Computed values

## zirconium nitride (Fm-3m, #225), under a constant hydrostatic tension of 2 GPa, in tension along [111], other stresses relaxed, stress and strain counted from the hydrostatic state
r2SCAN results
stiffness of the softest long-wavelength acoustic wave (at 15% tensile strain): 57.6 GPa
stiffness of the softest long-wavelength acoustic wave (at 17.5% tensile strain): 33.8 GPa